Compound	Space group	Functional	Cell volume per atom [Å^3/atom]
K2HSI	P2_1/m	MACE-MPA-0+D3(BJ) (machine-learned potential)	29.6